Calculated properties

alpha-quartz SiO2 in P3221, B on Si's site next to Mg on Si's site, charge -1 by r²SCAN (remark: such values missed their lab check) => ΔE_B(O 1s) w.r.t. perfect bulk (initial-state approx., 1 atom, 4.0 Å from defect center) -0.98 eV, ΔE_B(Si 2p) w.r.t. perfect bulk (initial-state approx., 1 atom, 4.1 Å from defect center) -1.60 eV, ΔE_B(Si 2p) w.r.t. perfect bulk (initial-state approx., 1 atom, 4.3 Å from defect center) -0.39 eV, ΔE_B(Si 2p) w.r.t. perfect bulk (initial-state approx., 1 atom, 4.4 Å from defect center) -1.62 eV, ΔE_B(O 1s) w.r.t. perfect bulk (initial-state approx., 1 atom, 4.5 Å from defect center) -1.19 eV, ΔE_B(O 1s) w.r.t. perfect bulk (initial-state approx., 1 atom, 5.0 Å from defect center) -1.01 eV
gas-phase dissociative ionization e⁻ + AsH(OiPr)2 → AsH(OiPr)⁺ + OiPr + 2 e⁻ by r2SCAN-D4//ωB97X-D3(BJ) (remark: not checked against measurements) => thermochemical threshold E_th(0 K) 10.67 eV
OH on S's site in free-standing monolayer GeS (puckered) by r2SCAN+rVV10 (remark: not checked against measurements) => formation energy when neutral (from O2 gas, H2 gas and α-S) -0.76 eV
MgO in Fm-3m, N on O's site next to a vacancy of Mg, charge 0, spin 1/2, about Cs symmetry, nucleus: Mg with 5 O at 2.00 to 2.15 Å, 2.55 Å from the atom with the most spin by r2SCAN on HSE06 geometries (remark: this charge is never the stable one) => C_Q(²⁵Mg) 10.6 MHz, local spin population from Voronoi analysis 0.005 electrons
aqueous conversion of [WO(C6H6O7)(OH)(H2O)] (octahedral, doublet, ligand bound by 1 alcohol OH and 2 carboxyl O, protonated at carboxyl O and coordinated alcohol O) to [W(C6H6O7)(OH)3(H2O)] (octahedral, doublet, ligand bound by 1 alcohol O and 1 carboxyl O, protonated at carboxyl O ×2), balanced by liquid water; ligand, in any protonation state: citrate by ωB97M-V/SMD//B3LYP-D4 with 12 explicit outer waters and a learned potential's vibrations (remark: not checked against measurements; unsure by about 10 kJ/mol) => ΔG° at 25 °C 11.0 kJ mol⁻¹
second intermediate in the aqueous cleavage of the Si-O bond of Si(OSi(OH)3)F2-OSi(OH)3 (a cluster model of SiO2) by water (helped by H3PO4), 3 further explicit waters, etchant at 1 mol/L, associative path; at this point: adduct by B3LYP-D4/C-PCM => length of the Si–O bond to the leaving group 1.791 angstrom
amorphous ZrO2 on amorphous Al2O3, O atom (bonded to 3 Zr at 2.02 to 2.65 Å; 5.3 Å from the defect's centre; 5.2 Å into the amorphous ZrO2 from the other interface) at an O vacancy (charge +2; 1.8 Å into the amorphous ZrO2 from the interface) in a stack by HSE (remark: one small model of the interface; includes a wider rearrangement of the stack) => ground-state IAO charge of O -0.79 e
uncoated NiAl(110) substrate, ordered monolayer of the thiol C10H5F17S (R-SH → RS* + ½ H2, R = 1H,1H,2H,2H-perfluorodecyl), packing density 2.47 molecules/nm², 2 per supercell by rev-vdW-DF2 (remark: this kind of calculation missed its lab check; such changes were mostly too negative) => coating-induced work function change 0.07 eV
wurtzite GaN in P63mc, Ru on Ga's site, charge +2, spin 1/2, about Cs symmetry, nucleus: Ga with 4 N at 1.92 to 2.03 Å, 3.2 Å from the atom with the most spin, mean of 2 alike by HSE (remark: the isotropic part lacks core polarization) => ⁶⁹Ga isotropic hyperfine coupling 6.80 MHz, dipolar hyperfine coupling T(⁶⁹Ga) (A∥ = A_iso + 2T) 1.94 MHz
transition state of the gas-phase addition MoO2(acac)2 + HI → MoO(acac)2(OH)I, singlet path; acac: acetylacetonate by ωB97X-D3(BJ) => breaking H–I bond length 2.29 angstrom, Mayer bond index of the breaking H···I bond 0.20, bond-forming Mo···I distance 3.44 angstrom, Mayer bond index for the forming Mo-I bond 0.46, bond-forming H···O distance 1.01 angstrom, Mayer bond index for the forming H-O bond 0.78
monoclinic ZrO2 in P21/c, Al on Zr's site next to Si on Zr's site, charge -1 by r²SCAN => Bader charge on a single O atom at 0.9 Å from the defect centre -1.56 e, Bader charge on a single O atom at 1.9 Å from the defect centre -1.50 e, Bader charge on a single O atom at 2.2 Å from the defect centre -1.44 e, Bader charge on a single O atom at 2.5 Å from the defect centre -1.50 e, Bader charge on a single O atom at 2.6 Å from the defect centre -1.45 e, Bader charge on a single O atom at 2.7 Å from the defect centre -1.39 e
reaction Mo(CH2CHCH2)Cp(CO)2* + H* → MoCp(CO)2* + CH3CHCH2* on Mo(111) by harmonic transition-state theory on r2SCAN+rVV10//rev-vdW-DF2 (remark: the same calculation in rev-vdW-DF2 missed its lab check on barriers; the saddle is only one stage's, and another may be higher; the barrier may be far too high, as the path may not begin at the reactant's lowest pose; DFT didn't follow the whole path) => log10 of the forward rate constant in s⁻¹ at 200 °C, per site at unit coverages -2.9, log10 of the forward rate constant in s⁻¹ at 300 °C, per site at unit coverages 0.0, log10 of the forward rate constant in s⁻¹ at 400 °C, per site at unit coverages 2.0, log10 of the reverse reaction rate per site in s⁻¹ at unit coverages and 300 °C -3.0